Computed values

crystal  symmetry  system  theory  remark  result
HfSe3  P2_1/m  holes  r2SCAN+SOC  The undoped crystal's own electrons and holes change the coefficient by 10 μV/K or more up to 10¹⁹ per cm³ at 600 K and up to 10²⁰ at 900 K, and the second set's often at heavier doping and lower temperature too. Those values, of which some even have their sign reversed, hang on the gap, and on giving electrons and holes the same relaxation time. r2SCAN usually makes a gap too narrow. HSE06 gives these bands a gap of 0.79 eV  Seebeck coefficient at 300 K (doping 1e+18 per cm³) 503 μV/K; Seebeck coefficient at 300 K (doping 1e+19 per cm³) 309 μV/K; Seebeck coefficient at 300 K (doping 1e+20 per cm³) 138 μV/K; Seebeck coefficient at 300 K (doping 1e+21 per cm³) 40 μV/K
NiCu3  Cmmm  -  r2SCAN  -  percent change of axes for 1 percent of volume (a) 0.34; percent change of axes for 1 percent of volume (b) 0.31; percent change of axes for 1 percent of volume (c) 0.34
MgZnMnO4  Imma  at 600 kelvin  r2SCAN+U  -  median free path (heat carriers) 38 nm; median speed (heat carriers) 3.8 km/s; median lifetime (heat carriers) 8.2 ps
L12 Mn3Ir  Pm-3m  -  r2SCAN  -  mean linear thermal expansion at 300 K 11.1 ppm/K; mean linear thermal expansion from 300 to 1000 K 11.6 ppm/K; fully quasi harmonic thermal expansion at 300 K 11.7 ppm/K; mean Gruneisen parameter at 300 K 1.63; thermal pressure at 300 K 4.6 MPa/K; zero point swelling 0.45 % of volume